formula  space group  case  theory  remark  result
monoclinic NbW2S5Te  Cm  As incorporated on the S sublattice (As_S) (site 2 of 5), x_As = 10%  r²SCAN+D3(BJ)  -  unit-cell edge length a 12.72 angstrom; cell length b 3.304 angstrom; length of lattice vector c 10.04 angstrom; ⟨d⟩ from the doped site to its 3 NNs 2.567 angstrom; relative change in volume per atom 0.402 %
(11-20) rhombohedral Ge2SeTe surface  R3m  4.1-Å-thick slab  r2SCAN  -  computed direct band gap 1.352 eV
monoclinic Y4BiAs2Se  P2/m  neutral Y vacancy (V_Y) (next to 3 As, 2 Bi and 1 Se), 32-site supercell, all Δμ = 0 relative to the elemental phases  LDA  doubtful: it includes the strain energy of another functional's geometry  energy of formation 4.0 eV
HfZr2SnSe8  P-3m1  Pb substituting for Sn, 1 in 4  HSE06+D3(BJ)  doubtful: it includes the strain energy of another functional's geometry  substitution energy E_sub 1.3 eV
tetragonal sodium magnesium indium selenide NaMg2InSe4  I-42m  -  PBEsol+D3  doubtful: it includes the strain energy of another functional's geometry  ΔHf -1.0 eV per atom
lanthanum cobalt nickel phosphide LaCoNiP2  -  slab cut parallel to the (100) plane, around 8 angstroms thick, outermost lanthanum swapped out for scandium  r2SCAN  -  N(E) within ~0.2 eV of EF 0.558 states/eV per atom
(11-20) trigonal intermetallic PdNiIn2Bi surface  P3m1  6.7-Å-thick slab  r2SCAN  -  electron work function 4.2 eV
(001) orthorhombic hafnium tantalum germanide Hf2TaGe6 surface  C222  13.8-Å-thick slab  HSE03  -  computed band gap 0.0 eV
Rb2KOCl  Cmcm  (110) surface, 3.9 Å film  optPBE-vdW  doubtful: it includes the strain energy of another functional's geometry  γ_surf 0.3 J/m^2
(100) orthorhombic strontium gadolinium oxide Sr2GdO4 surface  Pbam  9.2-Å-thick slab  r2SCAN  -  electron affinity 5.2 eV
Ag4Al3  -  (100) film, about 11 Å thick ({211} on the underlying cubic axes), with Hg for the outermost Ag  HSE06  -  electron work function 4.4 eV
Ba2FeWO6  Fm-3m  Bi substituting for Fe, 1 in 4  PBEsol+DMFT  -  long-time d-shell moment in the paramagnet (maximum over sites) 3.871 μ_B; largest unscreened (instantaneous) d-shell local moment 3.898 μ_B
orthorhombic V2W2CN3  Fmm2  O incorporated on the N sublattice (O_N) (next to 4 V and 2 W), 1 in every 9 substituted  LDA  -  N(E) within ~0.4 eV of EF 0.394 states/eV per atom
monoclinic Ba2Ir2S3O  Pm  -  r2SCAN  -  N(E) within ~0.4 eV of EF 0.404 states/eV per atom
SrYO  P-1  neutral O vacancy (site 1 of 2), 36-atom cell  HSE12s  -  N(E) within ~0.4 eV of EF 0.645 states/eV per atom
Na3GaF6  R-3  neutral F interstitial, 30-atom cell  r²SCAN-L  -  cell spin magnetic moment 1 μ_B; max. atomic spin moment ms 0.548 μ_B
monoclinic intermetallic LaIn3Bi2  C2/c  -  r2SCAN  -  cell volume per atom 29 Å3/atom
monoclinic RhSb3Se3S5  Cm  -  rev-vdW-DF2  -  N(E) within ~0.4 eV of EF 0.399 states/eV per atom; enthalpy of mixing ΔH_mix from the R-3m end members RhSb3S8 and RhSb3Se8 5.427 meV/atom
(100) monoclinic intermetallic Ti3Pd7 surface  C2/m  6.9-Å-thick slab  r2SCAN  -  electron work function 3.6 eV
hexagonal intermetallic CaMgAl  P-62m  -  SG4  doubtful: it includes the strain energy of another functional's geometry  ΔHf -0.1 eV per atom
orthorhombic yttrium nickel zinc germanide Y2Ni4ZnGe3  C222  Al incorporated on the Ni sublattice (Al_Ni) (site 2 of 3), 1 in every 12 substituted  PET-OMat-S (machine-learned potential)  -  substitution energy E_sub 0.1 eV
rhombohedral rubidium potassium copper antimonide Rb3K2CuSb2  R-3m  Ca incorporated on the Rb sublattice (Ca_Rb) (next to 3 Cu, 4 K, 4 Rb and 3 Sb), 1 in every 12 substituted  HSE06  -  substitution energy E_sub 0.4 eV
(101) tetragonal intermetallic TaNb4Mn5 surface  P4/mmm  8.9-Å-thick slab  N12  -  computed band gap 0.0 eV
orthorhombic intermetallic Ba3Au3Ag2  Cmcm  -  MACE-MPA-0 (machine-learned potential)  -  bulk elastic modulus 27 GPa